Calculations on Na2BrCl (space group P4/mmm) with PBE+D3(BJ) (remark: doubtful: it includes the strain energy of another functional's geometry) yield a NaBr–NaCl mixing energy (Fm$\bar{3}$m endmembers as reference) of 12.40 meV/atom.